Ni-site Ta in the Σ5 (310)/[001] symmetric tilt GB of NiAl with the CsCl structure, 1.29 solute atoms per nm²
functional: RPBE
remark: not checked against measurements
segregation energy at the most favorable site relative to the corresponding bulk NiAl site, negative if segregating: -1.83 eV